Simulation summary

When La2Co3Si5 (Ibam) is calculated with r2SCAN meta-GGA, the first-step mass gain due to Cu uptake is 7.1 %.